β-Si3N4(0001) slab covered with 6.0 Cl/nm² and 6.0 NH/nm², etch step (*N)SiCl3 + HF(g) → *NH + SiCl3F(g) (HF breaking the last Si-N back bond; once the site has reacted with 2 HCl), periodic slab with a lateral area of 1.50 nm² / r2SCAN+rVV10 (remark: this method missed its lab check on barriers; a higher saddle may lie on the way; includes the strain of a crowded layer) / E(TS) − E(adsorbed reactants): 0.78 eV / TS energy relative to isolated reactants: 0.46 eV / reverse barrier from the adsorbed products: 2.56 eV / effective barrier (largest energy rise from an earlier to a later state along the pathway, including desorption): 0.78 eV
bare rutile TiO2(110), ordered monolayer of the phosphonic acid C11H25O4P (R-PO(OH)2 → RPO3H* + H*, R = 11-hydroxyundecyl, H* on a surface anion), 5.23 molecules per nm², 2 per cell / r2SCAN+rVV10 on rev-vdW-DF2 geometries (remark: not checked against measurements; sensitive to the slab's thickness; not every molecule is bonded to the surface; protons moved, so the layer isn't quite the equation's product) / SAM formation energy per molecule vs the unfunctionalized surface and gas-phase precursor (negative if exothermic): -3.01 eV
the intermediate in the aqueous cleavage of the Si-O bond of Si(CH3)(OH)2-OSiH3 (a cluster model of a low-k organosilicate) by OH⁻, no further explicit waters, etchant at 1 mol/L, associative path; at this point: adduct / B3LYP-D4/C-PCM / Si-O bond distance (bond to the leaving group): 1.820 Å
encounter complex of TaF5 and CH3C(O)OH in the gas-phase protolysis yielding Ta(CH3C(O)O)F4 and HF, spin-zero state / ωB97X-D3(BJ) / separation of the hydrogen and fluorine atoms between which the reaction forms a bond: 1.62 Å / hydrogen-fluorine bond order from Mayer analysis for the bond that the reaction forms: 0.10
crystalline GaF3 (R-3c), etch reaction GaF3(s) + 2 CF3COOH(g) → GaF(CF3COO)2(g) + 2 HF(g) / rev-vdW-DF2//r2SCAN+rVV10 (remark: only r2SCAN+rVV10 has a lab check's verdict) / overall reaction energy per removed atom: 1.91 eV
single Ru atom adsorbed on Au(111) at a biaxial strain of −3% / transition-state theory on PBEsol with r2SCAN+rVV10's prefactor (remark: not checked against measurements; only a scale, as the barrier is under 3 kT) / single-path hopping rate in the most favourable direction at 25 °C: 2.9e+11 s⁻¹ / single-path hopping rate in the most favourable direction at 100 °C: 4.6e+11 s⁻¹ / single-path hopping rate in the most favourable direction at 250 °C: 7.8e+11 s⁻¹ / single-path hopping rate in the most favourable direction at 400 °C: 1e+12 s⁻¹
gaseous IrMe(CO)2, name: dicarbonyl(methyl)iridium / G0W0@ωB97X-D3(BJ)//ωB97X-D3(BJ) (remark: not checked against measurements) / electron binding energy of occupied level 7, numbered downward from the highest with degenerate levels taken together: 15.9 eV / electron binding energy of occupied level 8, numbered downward from the highest with degenerate levels taken together: 16.2 eV / electron binding energy of occupied level 9, numbered downward from the highest with degenerate levels taken together: 16.6 eV / electron binding energy of occupied level 10, numbered downward from the highest with degenerate levels taken together: 19.2 eV / electron binding energy of occupied level 11, numbered downward from the highest with degenerate levels taken together: 19.5 eV / electron binding energy of occupied level 12, numbered downward from the highest with degenerate levels taken together: 21.7 eV
amorphous In-Ga oxide (In:Ga = 1:2), Ga atom (neighbours O at 1.81, 1.86 and 1.88 Å; H at 1.58 Å; nearest metal Ga at 2.90 Å; 1.58 Å from the defect) at an O vacancy holding one H (charge 0; as H on metal; the missing O was bonded to 1 In and 2 Ga; nearest metals Ga at 1.7 Å, In at 2.1 Å, Ga at 2.4 Å, In at 3.0 Å and Ga at 3.6 Å) / r2SCAN (remark: not checked against measurements; a learned potential made the glass; it may ionize in a larger cell; this method's Ga and In couplings were 30 to 70% too small in two measured radicals; the isotropic part lacks core polarization; this form is never the stable one in HSE06) / ⁶⁹Ga Fermi-contact hyperfine constant: 120 MHz / gallium-69 principal hyperfine value of least magnitude: 109 MHz / principal ⁶⁹Ga hyperfine coupling constant of intermediate magnitude: 110 MHz / ⁶⁹Ga hyperfine coupling Azz (largest-magnitude principal value): 140 MHz
amorphous oxide with a metal composition of In:Ga:Zn = 2:1:3, O atom (of a hydroxyl; neighbours In at 2.20 Å (which has 5 O), Zn at 2.26 Å (5 O), In at 2.40 Å (6 O); H at 1.005 Å; 1.0 Å from the defect) at interstitial H (charge +1; as a hydroxyl; nearest metals In at 2.5 Å, In at 2.6 Å, Ga at 2.6 Å, Zn at 2.7 Å and In at 2.7 Å) / HSE06 ΔSCF on r2SCAN geometries (remark: a learned potential made the glass; without the cell's charged background, about 0.2 eV higher per unit of positive charge) / O 1s binding energy relative to the average for oxygen in the defect-free film: 1.31 eV
HfO2 (polar orthorhombic Pca2₁) doped with Ba on 6.25% of the cation sublattice and charge-balanced by vacancies on 3.12% of O sites, (111) film, +2% biaxial strain, Hf30Ba2O62 SQS cell, single domain, axis 1 = long axis, axis 3 ∥ P (fluorite reference) / PBEsol (remark: not checked against measurements; the polar phase is strongly distorted) / elastic modulus C44: 72 GPa / elastic modulus C55: 21 GPa / elastic modulus C66: 54 GPa
Pt (Fm-3m), interstitial S (S_i) diffusion, H2S and H2 partial pressures of 1 bar each, dilute-solution approximation, compound formation neglected / r2SCAN + harmonic transition-state theory (remark: not checked against measurements; run without spin, though r2SCAN would give the crystal moments; the small cell strains the interstitial, raising its energy; the small cell strains the saddle, raising its energy) / log10 permeability in atoms/(m·s) at 100 °C: -28.8 / log10 permeability in atoms/(m·s) at 400 °C: -7.2 / log10 permeability in atoms/(m·s) at 800 °C: 3.0
clean (110) surface of molybdenum, Cl atom (in Cl2Nb; bonded to Nb, and to Mo of the surface; one of 2 alike) of reacted NbCl5 (split into Cl2Nb (on Mo) and 3 × Cl (on Mo)), 0.89 nm⁻² coverage / r2SCAN+rVV10 (remark: other products may be lower) / Cl–Nb bond length: 2.40 Å / interatomic distance of the Cl-Mo bond (adsorbate to substrate): 2.60 Å / vertical distance above the highest heavy atom of the adsorbate-free surface: 2.7 Å
monoclinic HfO2 (P21/c), Sn dopant on a Hf site neighboring the Li interstitial, total magnetic moment 0 μB for q = +1 and 1 μB for q = 0 / r2SCAN (remark: one charge is never the lowest (negative U); from an extrapolated curve; such values missed their lab check) / Franck–Condon shift dFC in charge state 0, from the geometry of charge state +1: 1.01 eV / HR factor, q = 0, starting at the q = +1 geometry: 22
antiferrodistortive TiSrO3, Rh dopant on a Ti site, total magnetic moment 2 μB for q = +1 and 1 μB for q = 0 / HISS (remark: depends on the cell's size; may include a distortion of the host itself; such barriers missed their lab check, and real ones can be far lower) / non-radiative electron-capture barrier by Marcus theory, starting from charge state +1: 1.01 eV / Marcus barrier for valence-band hole capture by the 0 charge state: 0.01 eV
pair of neutral Ta and Hg atoms in vacuum, lowest-energy electronic state found / scalar-relativistic r2SCAN / ε_HOMO(R = 1.6 Å): -4.18 eV / ε_HOMO(R = 1.8 Å): -3.86 eV / ε_HOMO(R = 2 Å): -3.57 eV / ε_HOMO(R = 2.2 Å): -3.42 eV / ε_HOMO(R = 2.4 Å): -3.34 eV / ε_HOMO(R = 2.6 Å): -3.28 eV
reaction Ni(acac)2* → Ni(CH3C(O)CHC(CH2)O)(acac)* + H* on Ni/Si-terminated NiSi(111) precovered with 2.6 H per nm², 1.54 nm² cell, acac: acetylacetonate / rev-vdW-DF2 (remark: this method missed its lab check on clean surfaces' barriers; it binds differently on the clean surface) / change in transition-state energy from the clean surface, with both energies relative to the gas: 0.78 eV
Zn4SeS3 (P-43m), Br dopant on a S site, ordered alloy / DD-RSH-CAM (remark: a charge may not be stable; this method missed its lab check) / (+1/-1) defect level above the top of the valence band: 3.61 eV / (+1/-1) defect level below the bottom of the conduction band: 0.10 eV
reaction Si3H8* → SiH3SiH2SiH2* + H* on Si-terminated IrSi(011) (axes b < a < c) precovered with 2.5 CH2CHCH2 per nm², simulation cell of 1.57 nm² in the surface plane / rev-vdW-DF2 (remark: not checked against measurements; it may split as it lands; the layer rearranges into a higher form than its reference, and a lower one may exist; an adsorbate has partly split; an adsorbed state may be short-lived) / reaction energy for separately adsorbed reactants and products: -1.52 eV
alpha-Al2O3 (R-3c), Ge on Al's site next to N on O's site, charge -1, spin 1/2, about C1 symmetry, nucleus: O with 3 Al at 1.81 to 1.94 Å and 1 Ge at 2.20 Å, 2.2 Å from the atom with the most spin / r2SCAN on HSE06 geometries (remark: this charge is never the stable one) / eQV_zz/h at the ¹⁷O nucleus: 1.99 MHz / spin density integrated over the atom's Voronoi cell: 0.053 electrons
HfO2 (polar orthorhombic Pca2₁) doped with In on 6.25% of the cation sublattice and charge-balanced by vacancies on 1.56% of O sites, (001) film with εxx = εyy = -2% in the film plane, one Hf30In2O63 SQS supercell, all polar units switched together via the tetragonal phase / r2SCAN+rVV10 / VTS per cation: 32.35 Å3 / theoretical band gap (at the transition state): 4.11 eV
hydroxylated monoclinic-phase ZrO2(-111) at 4.5 bridging OH per nm², reaction O-H* + Zr(OtBu)4 → O-Zr(OtBu)3* + tBuOH (first ligand exchange), periodic cell with a 1.33 nm² cross section / rev-vdW-DF2//r2SCAN+rVV10 (remark: not checked against measurements) / net energy change from isolated reactants to isolated products: -0.64 eV / energy of the separated products relative to the separated reactants for the best site identified: -1.97 eV / net energy change for adsorption plus surface reaction, starting from separated reactants and excluding product desorption: -1.41 eV / ΔE_des (gaseous product): 0.77 eV
amorphous In-Zn oxide (In:Zn = 5:1), In atom (bonded to 6 O; 3.63 Å from the defect) at an O vacancy (charge +2; the missing O was bonded to 2 In and 1 Zn; nearest metals Zn at 2.1 Å, In at 2.5 Å, In at 2.5 Å, Zn at 2.6 Å and In at 3.4 Å) / LAK on r2SCAN geometries (remark: such values missed their lab check, which had only other elements; a learned potential made the glass; the sign means little, as η is near 1) / ¹¹⁵In quadrupolar coupling constant C_Q: -134 MHz
clean InP(110) surface, O atom (bonded to 2 H, and to In of the surface) of intact adsorbed H2O, 0.68 nm⁻² coverage / r2SCAN+rVV10 / O–H bond length: 0.98 Å / interatomic distance of the O-In bond (adsorbate to substrate): 2.35 Å / vertical distance above the highest heavy atom of the adsorbate-free surface: 1.1 Å
polar orthorhombic (Pca21) HfO2 with Ti on 12.5% of the cation sites, clamped to the polar phase's (001) plane at -2% biaxial strain, in its own lowest orientation, one quasi-random Hf28Ti4O64 cell / r2SCAN+rVV10 / CN_eff(Ti): 6.0 / mean Ti bond length: 2.014 Å / CN_eff(Hf): 6.7 / mean Hf bond length: 2.125 Å / CN_eff(O): 3.3 / mean O bond length: 2.107 Å
diffusion of the pair of substitutional S and a vacancy on Si sites along the Σ11 (113)[1-10] symmetric tilt grain boundary in fluorite CoSi2 / r2SCAN (remark: not checked against measurements; a lower path may exist) / activation energy for migration along [1-10]: 1.78 eV / activation energy for migration along [33-2]: 2.51 eV / lowest-direction migration energy relative to bulk: -0.31 eV / migration barrier in the easiest direction minus the bulk's, plus the segregation energy: -1.83 eV
N2H4(ad) → 2 NH2(ad) on Ru(10-15) (C2H5 precoverage: 5.9 nm⁻²), simulation cell of 1.35 nm² in the surface plane / rev-vdW-DF2 (remark: not checked against measurements; the layer has a lower arrangement that the search missed; the search may have missed a lower arrangement of the layer) / reaction energy for separately adsorbed reactants and products: -2.23 eV
ZrSiO4 (I41/amd), interstitial Au / HSE06 / nearest-neighbor Au-O distance (charge state +3): 1.94 Å / nearest-neighbor Au-O distance (charge state +2): 2.01 Å / nearest-neighbor Au-O distance (charge state +1): 2.02 Å
zinc-blende GaAs, Ta dopant on a Ga site, charge 0, spin 1, about Td symmetry, nucleus: As with 3 Ga at 2.46 Å and 1 Ta at 2.52 Å, 2.52 Å from the atom with the most spin, mean of 4 alike / PBEsol on HSE06 geometries / CQ(⁷⁵As): -84.7 MHz / spin density integrated over the atom's Voronoi cell: 0.039 electrons
aqueous-phase scission of the aluminum–phosphorus bond in AlCl2(H2O)-PH2 (a molecular model for AlP) by HF, with 3 extra explicit water molecules and 1 M etchant, route where the new group first attaches to the metal / ωB97M-V/C-PCM//B3LYP-D4 (remark: this method missed its lab check; the change with temperature is unreliable; the metal has fewer neighbors than in many solids, so may react far more easily than its film; the metal may hold too few waters; ωB97M-V's barriers on metals are below measured ones) / log₁₀(k_TST/s⁻¹) per bond (80 °C, [etchant] = 1 M): 4.0
Si0.5Ge0.5(100)-p(2×2) (clean, asymmetric-dimer model), C atom (bonded to 2 H, O and C) of intact adsorbed EtOH, 0.82 nm⁻² coverage / r2SCAN on r2SCAN+rVV10 geometries (remark: one random arrangement of the alloy) / C Bader charge (ground state): 0.42 e
a shorted capacitor of wurtzite Al0.67Sc0.33N (0001) between Ti-ended TiN(111) electrodes, 8 cation planes thick, ordered alloy with zigzag chains of the rarer cation, rock-salt TiN strained to fit the film, abrupt single-domain model, polarized from bottom to top, with one added H atom in the layer of cation plane 3 from the bottom, one per 55 Å², neutral cell, planes counted from the interface that the polarization points away from / r2SCAN+rVV10 (remark: not checked against measurements; the electrode is strained by up to 5.6%) / out-of-plane polar cation–anion displacement in cation layer 7: 0.55 Å / out-of-plane polar cation–anion displacement in cation layer 8: 0.59 Å
clean (111) surface of iridium, band of the skeletal bend at B bonded to two F and Ir (mixed with the Ir-F stretch of F bonded to Ir; the lower in wavenumber of 2 such; one mode per cell) at the reacting site before the step F* + BF2* → BF3 (earlier: BF3 dissociates at its bond to F), lateral cell size 1.0 nm² / r2SCAN+rVV10 / assigned motion's contribution to the vibrational band: 64 %